{"formula": "amorphous oxide of In and Ga in the atomic ratio 1:5", "case": "O atom (bonded to 3 Ga; to 4 Ga without the defect; 2.50 Å from the defect) at interstitial H (charge -1; as a hydroxyl; nearest metals Ga at 2.5 Å, Ga at 2.5 Å, Ga at 2.6 Å, Ga at 2.6 Å and Ga at 3.0 Å)", "xc": "HSE06 on r2SCAN geometries", "remark": "such values missed their lab check; a learned potential made the glass; metals trap two of the electrons, and in HSE06 such forms are almost never as stable as charge +1", "oxygen-17 quadrupolar coupling C_Q [MHz]": 4.67}
{"formula": "In-Ga-Zn oxide (amorphous, 3:2:1 metal atomic ratio)", "case": "O atom (bonded to 2 In and 1 Ga; 3.03 Å from the defect) at interstitial H (charge -1; as a hydroxyl; nearest metals Ga at 2.3 Å, In at 2.5 Å, Ga at 2.5 Å, In at 2.6 Å and In at 2.9 Å)", "xc": "HSE06 on r2SCAN geometries", "remark": "such values missed their lab check; a learned potential made the glass; metals trap two of the electrons, and in HSE06 such forms are almost never as stable as charge +1; includes a lasting rearrangement of the glass", "oxygen-17 quadrupolar coupling C_Q [MHz]": 5.54}